r2SCAN+rVV10 run on cubic InMgPt in F-43m finished: total magnetic moment per atom = 0.0 μ_B/atom
r2SCAN+rVV10 run on orthorhombic InLuO3 in Ibca finished: calculated electronic band gap = 2.5 eV
RPBE run on monoclinic Cd2InSb5 in C2/m, (10-1) facet finished: E_surf = 0.1 J/m²
DFT (r2SCAN) run on Mg2ZnO3 in Immm, (001) surface finished: E_surf = 1.0 J/m²